First-principles data

| Compound | Case | Method | Vertical rise Δz of Mo at 95.71 fs [angstrom] | Vertical rise Δz of Mo at 115.32 fs [angstrom] | Vertical rise Δz of Mo at 144.74 fs [angstrom] | Vertical rise Δz of Mo at 180.7 fs [angstrom] | Vertical rise Δz of Mo at 226.47 fs [angstrom] |
|---|---|---|---|---|---|---|---|
| F-doped ML MoS₂, 1.4 nm⁻² of F on S sites | recoil ejection of Mo from the surface, kick along the outward normal to the Mo atom, which has 5 Mo-S and 1 Mo-F bonds to the surface and lies 1.58 Å below the highest atom, 1.40 nm² cell at 0 K, one trajectory after a recoil of 17.59 eV | r2SCAN molecular dynamics | 3.55 | 4.01 | 4.55 | 5.03 | 5.52 |